Compound  Space group  Case  Method  Remark  Formation energy [eV]
TiSn2PtSe8  #10  neutral point defect V_Se (next to 1 Sn and 2 Ti), 24-atom supercell, elemental reference states  r2SCAN+SOC  doubtful: it includes the strain energy of another functional's geometry  1.5
B5PAs2Sb2  #44  neutral point defect V_Sb (site 1 of 2), 50-atom supercell, elemental reference states  LDA  doubtful: it includes the strain energy of another functional's geometry  5.1
Sc3PdAg3O8  C2/m  neutral Sc vacancy (site 1 of 2), 30-atom cell, from the pure elements  r²SCAN  -  12.8
Rh5Ni2  #139  neutral point defect Ni_Rh (site 3 of 3), 35-atom supercell, Rh-rich conditions  PBEsol  -  0.1
W2Mo  #65  neutral point defect V_W (next to 4 Mo and 4 W), 24-atom supercell, W-rich conditions  rev-vdW-DF2  doubtful: it includes the strain energy of another functional's geometry  3.4
FeCoNiB3  #8  neutral point defect V_Ni (site 2 of 2), 36-atom supercell, elemental reference states  r²SCAN  -  1.8
MoNi7  #187  neutral point defect V_Ni (site 1 of 3), 24-atom supercell, Mo-rich conditions  PBEsol  -  1.6
TiPt2Ga  Pmmn  neutral Ti-on-Pt antisite, 32-atom cell, from the pure elements  HSE06  doubtful: it includes the strain energy of another functional's geometry  1.1
In3Ga3P2Sb4  #8  neutral point defect Sb_Ga (next to 2 P and 2 Sb), 36-atom supercell, elemental reference states  HSE06  doubtful: it includes the strain energy of another functional's geometry  1.2
Y8CTe3S3  #166  neutral point defect H_i, 30-atom supercell, elemental reference states  PBEsol  -  -0.6
SnSi5C6  #25  neutral point defect V_Sn, 48-atom supercell, elemental reference states  HSE06  -  4.8
Cd5Hg2ZnS8  #1  neutral point defect Hg_Cd (site 4 of 5), 32-atom supercell, elemental reference states  PBEsol  -  0.9
TaNb3O10  #1  neutral point defect V_O (site 10 of 10), 28-atom supercell, elemental reference states  HSE06  -  5.5
Y4Au3Al  Pmm2  neutral Au-on-Y antisite (next to 4 Al and 3 Au), 32-atom cell, from the pure elements  LDA  doubtful: it includes the strain energy of another functional's geometry  1.0
TiTa5W6  #12  neutral point defect O_i, 24-atom supercell, elemental reference states  rSCAN  doubtful: it includes the strain energy of another functional's geometry  -3.0
Hf2ZrTiS8  #156  neutral point defect V_S (site 8 of 8), 36-atom supercell, elemental reference states  r2SCAN+D3(BJ)-ATM  -  4.4
CaY3Si8  #115  neutral point defect V_Si (site 2 of 4), 48-atom supercell, elemental reference states  r2SCAN+SOC  doubtful: it includes the strain energy of another functional's geometry  -0.1
BaCuGa3  #107  neutral point defect V_Cu, 25-atom supercell, elemental reference states  r2SCAN+D3(BJ)-ATM  -  0.8
PtAgF6  #148  neutral point defect Pt_Ag, 32-atom supercell, elemental reference states  PBEsol  -  1.3
Mg4Sc5Al  #123  neutral point defect Sc_Al, 40-atom supercell, elemental reference states  PBEsol  -  1.4
Ti4Ta3NbC8  #2  neutral point defect Ti_Ta (site 1 of 2), 32-atom supercell, elemental reference states  r²SCAN  -  -0.6
NaScBi2O6  #146  neutral point defect Sc_Bi (site 2 of 2), 30-atom supercell, elemental reference states  MACE-MPA-0+D3(BJ) (machine-learned potential)  -  -5.3
InGaSe2  #187  neutral point defect V_In (next to 1 In and 3 Se), 48-atom supercell, elemental reference states  optPBE-vdW  doubtful: it includes the strain energy of another functional's geometry  2.3
Pt4SSe2Te5  P3m1  neutral Pt vacancy (site 2 of 4), 36-atom cell, from the pure elements  LDA  doubtful: it includes the strain energy of another functional's geometry  1.9
SrCa3Zn2  #99  neutral point defect V_Ca (13-fold site), 24-atom supercell, elemental reference states  r²SCAN  -  1.6
Hf2RuSi2  C2/m  neutral Hf vacancy (16-fold site), 30-atom cell, from the pure elements  r2SCAN+SOC  doubtful: it includes the strain energy of another functional's geometry  3.9
In3Ga4As7  #146  neutral point defect In_i, 28-atom supercell, elemental reference states  LDA  doubtful: it includes the strain energy of another functional's geometry  2.2
Pb2CoTeO6  #12  neutral point defect V_Pb, 30-atom supercell, elemental reference states  HSE06  -  4.3
Ti4FeZn  #123  neutral point defect V_Fe, 24-atom supercell, elemental reference states  r²SCAN  -  1.3
VPt4Pd2  #12  neutral vanadium-on-Pd antisite defect, 28-atom supercell, elemental reference states  r2SCAN+SOC  doubtful: it includes the strain energy of another functional's geometry  -1.0
Zr5Pb3As  P63/mcm  neutral Pb-on-Zr antisite (7-fold site), 36-atom cell, from the pure elements  r2SCAN+rVV10  -  3.1
In3GaAs4  #115  neutral point defect In_Ga, 32-atom supercell, elemental reference states  vdW-DF3-opt2  doubtful: it includes the strain energy of another functional's geometry  0.2